Calculated properties

## RbLiO (space group P63/mmc), (11-20) surface, 6.8 Å film
r2SCAN+rVV10 results
electron affinity: 0.65 eV

## orthorhombic palladium monogermanide
MS2 results
DOS near EF (about ±0.4 eV): 0.280 states/eV per atom

## monoclinic ordered SnS0.25Se1.75 (space group No. 6)
PBE+D3 results
remark: doubtful: it includes the strain energy of another functional's geometry
heat of formation: -0.32 eV atom⁻¹

## monoclinic Pb3Cd2Se5 (space group No. 12), (010) facet, 9.0 Å thin film
LDA results
remark: doubtful: it includes the strain energy of another functional's geometry
surface energy σ: 0.40 J/m2

## cubic PdAsSe (space group No. 198), (110) facet, 8.6 Å thin film
WC results
calculated energy gap: 0.00 eV

## trigonal TaMoN2 (space group No. 156)
GGA-PBEsol results
cell parameter a: 5.725 Å
c-axis length: 5.743 Å

## pyrite-type palladium diantimonide, neutral antimony self-interstitial, Pd-rich case, periodic cell with 24 atoms
PET-OMat-S (machine-learned potential) results
formation energy: 2.80 eV

## trigonal NiCo2Ge2 (space group No. 156), (11-20) facet, 3.8 Å thin film
PW91 results
work function φ: 4.49 eV

## rhombohedral CuGaGe2O6 (space group No. 146), neutral copper vacancy, vs. pure elements, 40 atoms/cell
PBE+D3 results
remark: doubtful: it includes the strain energy of another functional's geometry
formation energy: -1.26 eV

## titanium dihydride, (101) slab, thickness ~8 Å, F replacing the outermost H atoms
GGA-PBE results
DOS near EF (about ±0.2 eV): 0.564 states/eV per atom

## trigonal HfWVC3 (space group No. 156)
GGA-PBE results
DOS near EF (about ±0.2 eV): 0.463 states/eV per atom
Voigt–Reuss–Hill shear modulus: 177.7 GPa
polycrystalline Young's modulus (Hill): 442.7 GPa
elastic stiffness c11: 504.5 GPa
elastic stiffness c12: 128.9 GPa
elastic stiffness c13: 219.8 GPa

## Ca2Si3C (space group R32)
GGA-PBE results
DOS near EF (about ±0.4 eV): 0.290 states/eV per atom